Simulation summary

## Mo2Zn (space group P-3m1), (10-10) surface, 15.3 Å film
DFT-HSE06 results
density of electronic states g(E) within roughly 0.2 eV on either side of the Fermi level: 0.483 states/eV per atom